Task: estimate the r2SCAN ΔSCF result for a Ga atom (with a share of the trapped electrons; neighbours O at 1.89, 1.90 and 1.91 Å; nearest metal Zn at 2.46 Å; 2.65 Å from the defect) at interstitial H (charge -1; as a hydroxyl; nearest metals In at 2.6 Å, Zn at 2.6 Å, Ga at 2.7 Å, In at 2.7 Å and In at 2.7 Å) in amorphous InGaZnO4 (remark: not checked against measurements; a learned potential made the glass; metals trap two of the electrons, and in HSE06 such forms are almost never as stable as charge +1; without the cell's charged background, about 0.2 eV higher per unit of positive charge).
Answer: Ga 2p core-level binding energy shift relative to the Ga average in the defect-free film -0.39 eV